Compound	Symmetry	Case	Theory	Remark	Result
Cs2HfClBr5	I4mm, no. 107	at the lattice parameters of Cs2TiClBr5	r²SCAN	-	mean nearest-neighbour distance 2.834 Å; mean Hf-site bond distance (CN = 6) 2.581 Å
Sc3InN4	C2/c, no. 15	+3% (001) biaxial strain, out-of-plane dimension fixed	r²SCAN	-	mean nearest-neighbour distance 2.274 Å; minimum distance from N to its nearest neighbors 2.247 Å; maximum first-shell bond length around nitrogen 2.379 Å
Lu6TaO12	R-3	on the lattice of Y6TaO12	GGA-PBEsol	-	mean nearest-neighbour distance 2.119 Å; mean Lu-site bond distance (CN = 7) 2.317 Å
CaMg3La2Ni4	C222, no. 21	at the lattice parameters of CaMg3La2Pt4	r²SCAN	-	mean nearest-neighbour distance 2.716 Å; mean Ni-site bond distance (CN = 9) 2.962 Å
V2Sn3SSe9	P3m1	on the lattice of Ta2Sn3SSe9	r2SCAN+rVV10	-	mean nearest-neighbour distance 2.619 Å; mean V-site bond distance (CN = 6) 2.562 Å
AmOBr	-	sheet, +2.25% biaxial strain in its plane	GGA-PBEsol	-	mean nearest-neighbour distance 2.598 Å; thickness between the outermost atoms 5.495 Å; minimum distance from O to its nearest neighbors 2.293 Å; maximum first-shell bond length around oxygen 2.293 Å
La4Ru4AlGa	C2, no. 5	+2.4% (100) biaxial strain, out-of-plane dimension fixed	r²SCAN	-	mean nearest-neighbour distance 2.600 Å; minimum distance from Ru to its nearest neighbors 2.573 Å; maximum first-shell bond length around ruthenium 3.296 Å
La2Pd3PtAgGa3	Cm, no. 8	-3% (001) biaxial strain, out-of-plane dimension fixed	GGA-PBEsol	-	mean nearest-neighbour distance 2.611 Å; minimum distance from Pt to its nearest neighbors 2.471 Å; maximum first-shell bond length around platinum 2.996 Å
chalcopyrite MgSiAs2	-	+2.25% [100]/[001] shear strain	HSE	-	mean nearest-neighbour distance 2.416 Å; minimum distance from Si to its nearest neighbors 2.348 Å; maximum first-shell bond length around silicon 2.364 Å
La5Cd2Sn	I4/mcm	-3.6% biaxial strain in the (001) plane, other dimensions held	r²SCAN	-	mean nearest-neighbour distance 3.164 Å; minimum distance from La to its nearest neighbors 3.140 Å; maximum first-shell bond length around lanthanum 3.391 Å
PdF2	P4_2/mnm, no. 136	at the lattice parameters of NiF2	GGA-PBEsol	-	mean nearest-neighbour distance 1.925 Å; mean Pd-site bond distance (CN = 6) 1.999 Å
thortveitite-type In2Ge2O7	C2/m, no. 12	biaxial ε∥ = -3.6%, (100) plane	HSE	doubtful: two programs disagree under PBEsol	mean nearest-neighbour distance 1.798 Å; minimum distance from O to its nearest neighbors 1.719 Å; maximum first-shell bond length around oxygen 1.736 Å